{"compound": "tetragonal BaMg8Al4", "space_group": "I4/mmm", "system": "Ca_Mg defect (10-fold site), substitution level 1/32", "method": "MS-PBEl", "D(E) averaged from about 0.4 eV below to about 0.4 eV above EF [states/eV per atom]": 0.397}
{"compound": "monoclinic TaPdNiTe3", "space_group": "P2_1/m", "method": "LDA (VWN)", "D(E) averaged from about 0.4 eV below to about 0.4 eV above EF [states/eV per atom]": 0.478}
{"compound": "rock salt indium phosphide", "space_group": "Fm-3m", "method": "DFT-LDA", "D(E) averaged from about 0.4 eV below to about 0.4 eV above EF [states/eV per atom]": 0.507}
{"compound": "triclinic Hf4NO", "space_group": "P-1", "system": "V_Hf^{×} defect (next to 1 N and 2 O), supercell of 36 atoms", "method": "HSE12", "D(E) averaged from about 0.4 eV below to about 0.4 eV above EF [states/eV per atom]": 0.315}
{"compound": "HfGa2-type TiAl2", "method": "optB88-vdW", "D(E) averaged from about 0.4 eV below to about 0.4 eV above EF [states/eV per atom]": 0.458}
{"compound": "rhombohedral Sc7CBr12", "space_group": "R3", "system": "Cl_Br defect (site 3 of 4), substitution level 1/24", "method": "HSE06 hybrid DFT", "remark": "doubtful: the cells may differ in a second way, such as a distortion that only some of them made, so their differences needn't come from the stated change", "D(E) averaged from about 0.4 eV below to about 0.4 eV above EF [states/eV per atom]": 0.250}
{"compound": "Y3Pt2Au3", "space_group": "P31m", "system": "Zr substituting for Y, 1 in 9", "method": "r2SCAN meta-GGA", "D(E) averaged from about 0.4 eV below to about 0.4 eV above EF [states/eV per atom]": 0.544}
{"compound": "Ba2CaMnO6", "space_group": "Fm-3m", "system": "Fe substituting for Mn, 1 in 4", "method": "optB88-vdW", "D(E) averaged from about 0.4 eV below to about 0.4 eV above EF [states/eV per atom]": 0.622, "near-EF spin polarization [%]": 38.16, "net spin magnetisation per cell [μB]": 5.58, "highest spin moment of any atom [μB]": 2.271}
{"compound": "tetragonal YTaGe", "space_group": "I4/mmm", "method": "GGA-PBEsol", "D(E) averaged from about 0.4 eV below to about 0.4 eV above EF [states/eV per atom]": 0.870}
{"compound": "tetragonal PdNiZn5", "space_group": "P4/mmm", "system": "Pt_Ni defect, substitution level 1/4", "method": "AM05", "D(E) averaged from about 0.4 eV below to about 0.4 eV above EF [states/eV per atom]": 0.331}
{"compound": "Fe11AgGe4", "space_group": "P-43m", "method": "SCAN", "D(E) averaged from about 0.4 eV below to about 0.4 eV above EF [states/eV per atom]": 0.674, "near-EF spin polarization [%]": -43.89, "highest spin moment of any atom [μB]": 2.733}
{"compound": "rhombohedral RhPt3Al4", "space_group": "R3", "system": "Ir_Pt defect, substitution level 1/12", "method": "GGA-PBEsol", "D(E) averaged from about 0.4 eV below to about 0.4 eV above EF [states/eV per atom]": 0.428}
{"compound": "cubic CaZnSn", "space_group": "F-43m", "system": "Ca_Sn^{×} defect, supercell of 24 atoms", "method": "r2SCAN+SOC", "D(E) averaged from about 0.4 eV below to about 0.4 eV above EF [states/eV per atom]": 0.277}
{"compound": "Ni4Cu3In3", "space_group": "P-3m1", "method": "r2SCAN meta-GGA", "D(E) averaged from about 0.4 eV below to about 0.4 eV above EF [states/eV per atom]": 0.548}
{"compound": "tetragonal Ba2Zn3In4Sn", "space_group": "P-4m2", "method": "GGA-PBEsol", "D(E) averaged from about 0.4 eV below to about 0.4 eV above EF [states/eV per atom]": 0.387}
{"compound": "tetragonal Ca2ZnNAs", "space_group": "P4/mmm", "method": "GGA-PBEsol", "D(E) averaged from about 0.4 eV below to about 0.4 eV above EF [states/eV per atom]": 0.108, "G_VRH [GPa]": 55.32, "VRH-averaged elastic modulus E [GPa]": 134.0, "C11 [GPa]": 149.5, "C12 [GPa]": 21.03, "C13 [GPa]": 46.58}
{"compound": "Cu3Au-type PdCu3", "method": "DFT-LDA", "D(E) averaged from about 0.4 eV below to about 0.4 eV above EF [states/eV per atom]": 0.383}
{"compound": "Ta8Nb5", "space_group": "P-1", "system": "neutral Ta vacancy (site 3 of 4), 26-atom cell", "method": "r2SCAN+D3(BJ)", "D(E) averaged from about 0.4 eV below to about 0.4 eV above EF [states/eV per atom]": 1.283}
{"compound": "rhombohedral La3Y3ScSe8", "space_group": "R-3m", "system": "V_Se^{×} defect (5-fold site), supercell of 30 atoms", "method": "AM05", "D(E) averaged from about 0.4 eV below to about 0.4 eV above EF [states/eV per atom]": 0.534}
{"compound": "hexagonal Ba5InAl5", "space_group": "P-6m2", "system": "Ga_Al defect (4-fold site), substitution level 1/15", "method": "HSE06 hybrid DFT", "remark": "doubtful: the cells may differ in a second way, such as a distortion that only some of them made, so their differences needn't come from the stated change", "D(E) averaged from about 0.4 eV below to about 0.4 eV above EF [states/eV per atom]": 0.507}
{"compound": "cubic SrAg5", "space_group": "F-43m", "system": "V_Ag^{×} defect (6-fold site), supercell of 24 atoms", "method": "HSE06 hybrid DFT", "D(E) averaged from about 0.4 eV below to about 0.4 eV above EF [states/eV per atom]": 0.300}
{"compound": "LaAu2ZnAl", "space_group": "F222", "method": "DFT-LDA", "D(E) averaged from about 0.4 eV below to about 0.4 eV above EF [states/eV per atom]": 0.635}
{"compound": "hexagonal ScHfPd4Ga2", "space_group": "P-6m2", "system": "W_Hf defect, substitution level 1/4", "method": "TM", "D(E) averaged from about 0.4 eV below to about 0.4 eV above EF [states/eV per atom]": 0.551}
{"compound": "tetragonal LaYIn6", "space_group": "P4/mmm", "system": "K_La defect, substitution level 1/4", "method": "GGA-PBEsol", "D(E) averaged from about 0.4 eV below to about 0.4 eV above EF [states/eV per atom]": 0.473}